Calculated properties

transition-state theory on rev-vdW-DF2//r2SCAN+rVV10 (no better than guessing on published processes) run on bare W(110) versus amorphous Si2N2O with 1.7 NH2, 3.4 OH and 3.4 NH per nm², initial uptake of tetrakis(dimethylamido)hafnium with no inhibitor, precursor at 10 Pa (remark: this method missed its lab check on sticking probabilities; first steps on ideal surfaces, not a film's selectivity; one patch of a glass that a learned potential made; the slab has a lower form; this approach missed its lab check on selectivity; uptake on W(110) may be too high) finished: log10(R_W(110)/R_Si2N2O) for uptake at 150 °C = 2.5, log10(R_W(110)/R_Si2N2O) for uptake at 250 °C = 4.5, log10(R_W(110)/R_Si2N2O) for uptake at 350 °C = 5.9